DFT results

We ran DFT-PBEsol on Ge replacing Si (site 2 of 2) in monoclinic O8Si3Sn (space group C2) (1-in-6 replacement) and found that its length of lattice vector a is 7.173 angstrom, its length of lattice vector b is 7.136 angstrom, its lattice constant c is 7.229 angstrom, its mean dopant–neighbour distance over the 4 closest atoms is 1.737 angstrom and its relative change in volume per atom is -1.300 %.